Computed values

With r2SCAN, we obtain for an O atom (bonded to 3 In and 1 Ga; 3.91 Å from the defect) at interstitial H (charge +1; as a hydroxyl; nearest metals In at 2.6 Å, In at 2.7 Å, In at 2.8 Å, Ga at 2.8 Å and Zn at 2.9 Å) in a-InGaZnO4 (cooling rate 270 K/ps) (remark: not checked against measurements; a learned potential made the glass; includes a lasting rearrangement of the glass; without the cell's charged background, about 0.2 eV higher per unit of positive charge; with the core hole its sign may differ) an O 1s binding energy shift without final-state effects, relative to the O average in the defect-free film of 0.24 eV and an O 1s binding energy shift without final-state effects, relative to the same atom in the absence of the defect of -0.06 eV.